* GeSi10C [P3m1]: GFN1-xTB (tight binding) average volume per atom 20 Å³ per atom
* ordered In0.5Al0.5P0.5As0.5 [Pmm2], +0.75% uniaxial strain along [001]: r2SCAN+D3(BJ) average volume per atom 24 Å³ per atom